First-principles data

CaFeSn3 (space group No. 107), (100)-oriented surface, 7.1 Å film by PBEsol+DMFT (remark: doubtful: the cells may differ in a second way, such as a distortion that only some of them made, so their differences needn't come from the stated change) -> largest lasting moment of a d shell in the paramagnet 1.910 μB
V3Mn4Si (space group R-3m), Sn substituting for V (8-fold site), 1 in 12 by PBEsol+DMFT -> largest lasting moment of a d shell in the paramagnet 0.439 μB, largest instantaneous moment of a d shell 1.933 μB
Fe2AlB2 (space group No. 127), Pb-on-Al substitution, 1 in 6 by PBEsol+DMFT -> largest lasting moment of a d shell in the paramagnet 0.801 μB, largest instantaneous moment of a d shell 1.810 μB
L12 Ni3Fe, Ti-on-Fe substitution, 25% Ti by PBEsol+DMFT -> largest lasting moment of a d shell in the paramagnet 2.546 μB, largest instantaneous moment of a d shell 2.755 μB
Cr2B (space group Fddd) by PBEsol+DMFT -> largest lasting moment of a d shell in the paramagnet 0.204 μB, largest instantaneous moment of a d shell 1.915 μB, mass enhancement of the quasiparticles 1.251
MnRuBi3P (space group Pm) by PBEsol+DMFT (remark: not the ground state) -> largest lasting moment of a d shell in the paramagnet 3.440 μB, largest instantaneous moment of a d shell 3.597 μB
Mg2ZrRh (space group F-43m), neutral Rh vacancy, 32-atom cell by PBEsol+DMFT -> largest lasting moment of a d shell in the paramagnet 0.066 μB, largest instantaneous moment of a d shell 1.157 μB
IrRhIn2 (space group Fm-3m), (110) surface, 11.3 Å film by PBEsol+DMFT -> largest lasting moment of a d shell in the paramagnet 0.078 μB, largest instantaneous moment of a d shell 1.163 μB, mass enhancement of the quasiparticles 1.067
SrCo2GeP (space group No. 107), Zn-on-Ge substitution, 1 in 5 by PBEsol+DMFT -> largest lasting moment of a d shell in the paramagnet 0.142 μB, largest instantaneous moment of a d shell 1.388 μB
Fe2Rh6B (space group No. 225), C-on-B substitution, 1 in 4 by PBEsol+DMFT -> largest lasting moment of a d shell in the paramagnet 2.903 μB, largest instantaneous moment of a d shell 3.061 μB
Co2Ag (space group No. 164) by PBEsol+DMFT -> largest lasting moment of a d shell in the paramagnet 1.055 μB, largest instantaneous moment of a d shell 1.700 μB, mass enhancement of the quasiparticles 2.745
ScRhGaAl4 (space group No. 123), Cd-on-Al substitution, 1 in 16 by PBEsol+DMFT -> largest lasting moment of a d shell in the paramagnet 0.000 μB, largest instantaneous moment of a d shell 1.089 μB
Mn2B (space group No. 140) by PBEsol+DMFT -> largest lasting moment of a d shell in the paramagnet 0.363 μB, largest instantaneous moment of a d shell 1.996 μB
Cr2HfVN4 (space group No. 160), (11-20)-oriented surface, 6.0 Å film by PBEsol+DMFT -> largest lasting moment of a d shell in the paramagnet 4.145 μB, largest instantaneous moment of a d shell 4.255 μB
MnFe3B4 (space group No. 25), Zn-on-Fe substitution (site 3 of 3), 1 in 12 by PBEsol+DMFT -> largest lasting moment of a d shell in the paramagnet 0.849 μB, largest instantaneous moment of a d shell 2.042 μB
V2CrS6 (space group C2/m), sheet, 2 layers by PBEsol+DMFT -> largest lasting moment of a d shell in the paramagnet 2.589 μB, largest instantaneous moment of a d shell 2.958 μB